supported Ni_4 cluster on NH2- and NH-covered β-Si3N4(10-10) (4.5 and 4.5 per nm², respectively), lowest-energy structure found, unreacted with the surface by r2SCAN+rVV10 (remark: this method missed its lab check; may include a change of the surface itself; an atom lies within the surface) => average adatom–adatom binding energy per atom of the cluster, isolated-adatom reference (positive = attractive) 1.24 eV, detachment energy of one atom to an isolated adatom 1.72 eV
Sn_3 cluster on the clean RuAl(110) surface, lowest-energy structure found, unreacted with the surface by RPBE (remark: the same calculation in r2SCAN+rVV10 missed its lab check) => average adatom–adatom binding energy per atom of the cluster, isolated-adatom reference (positive = attractive) -0.08 eV, detachment energy of one atom to an isolated adatom -0.13 eV, mean adsorption energy per atom relative to free atoms (positive = exothermic) 3.73 eV
Re cluster of 6 atoms on the Si(111) surface, each top Si site bearing a single CH3, lowest-energy structure found, unreacted with the surface by HSE06+D3(BJ)//r2SCAN+rVV10 (remark: the same calculation in r2SCAN+rVV10 missed its lab check; rests on an intact structure that is metastable against reacting with the surface) => average adatom–adatom binding energy per atom of the cluster, isolated-adatom reference (positive = attractive) 3.43 eV, dissociation energy into adsorbed 4-atom and 2-atom clusters 8.81 eV
Pd_6/TiO2(110) (rutile, clean surface), lowest-energy structure found, unreacted with the surface by HSE06+D3(BJ)//r2SCAN+rVV10 (remark: the same calculation in r2SCAN+rVV10 missed its lab check; depends on the slab's thickness) => average adatom–adatom binding energy per atom of the cluster, isolated-adatom reference (positive = attractive) 0.73 eV, mean adsorption energy per atom relative to free atoms (positive = exothermic) 2.34 eV, dissociation energy into adsorbed 4-atom and 2-atom clusters 1.50 eV
Pt_5/1T-PtSe2 (monolayer), lowest-energy structure found, unreacted with the surface by PBEsol (remark: the same calculation in r2SCAN+rVV10 missed its lab check; rests on an intact structure that is metastable against reacting with the surface) => average adatom–adatom binding energy per atom of the cluster, isolated-adatom reference (positive = attractive) 0.88 eV, detachment energy of one atom to an isolated adatom 1.44 eV, energy per metal atom referenced to the bulk phase of the metal 1.87 eV, dissociation energy into adsorbed 3-atom and 2-atom clusters 2.02 eV
cluster of 3 Fe atoms on α-cristobalite SiO2(101) terminated by 2.4 OSi(CH3)3 and 2.4 OH groups per square nanometer, lowest-energy structure found, unreacted with the surface by r2SCAN+rVV10 (remark: this method missed its lab check; may include a change of the surface itself; an atom lies within the surface; rests on an intact structure that is metastable against reacting with the surface) => average adatom–adatom binding energy per atom of the cluster, isolated-adatom reference (positive = attractive) 1.15 eV, detachment energy of one atom to an isolated adatom 2.08 eV, energy per metal atom referenced to the bulk phase of the metal 3.00 eV, mean adsorption energy per atom relative to free atoms (positive = exothermic) 1.89 eV
a 2-atom Nb cluster on monolayer WS2, lowest form found, unreacted with the surface by rev-vdW-DF2 (remark: the same calculation in r2SCAN+rVV10 missed its lab check; the intact adatom is only metastable) => average adatom–adatom binding energy per atom of the cluster, isolated-adatom reference (positive = attractive) 1.38 eV, detachment energy of one atom to an isolated adatom 2.76 eV
Re 4-mer on monolayer hexagonal BN, lowest-energy structure found, unreacted with the surface by rev-vdW-DF2 (remark: the same calculation in r2SCAN+rVV10 missed its lab check; the flat form isn't level) => average adatom–adatom binding energy per atom of the cluster, isolated-adatom reference (positive = attractive) 3.55 eV, detachment energy of one atom to an isolated adatom 5.34 eV, energy per metal atom referenced to the bulk phase of the metal 4.34 eV, mean adsorption energy per atom relative to free atoms (positive = exothermic) 3.74 eV, dissociation energy into adsorbed 2-atom and 2-atom clusters 5.18 eV
a 2-atom Sn cluster on Rh(111), lowest form found, unreacted with the surface by r2SCAN+rVV10 (remark: this method missed its lab check; the slab's magnetism may be an artefact) => average adatom–adatom binding energy per atom of the cluster, isolated-adatom reference (positive = attractive) 0.05 eV, detachment energy of one atom to an isolated adatom 0.11 eV, mean adsorption energy per atom relative to free atoms (positive = exothermic) 4.98 eV
a 5-atom In cluster on Mo(110), with half a layer of O in threefold hollows (2×1), lowest form found, unreacted with the surface by r2SCAN+rVV10 (remark: this method missed its lab check; a larger cell may hold a lower, longer shape) => average adatom–adatom binding energy per atom of the cluster, isolated-adatom reference (positive = attractive) 0.10 eV, detachment energy of one atom to an isolated adatom 0.14 eV, mean adsorption energy per atom relative to free atoms (positive = exothermic) 2.84 eV, dissociation energy into adsorbed 3-atom and 2-atom clusters -0.02 eV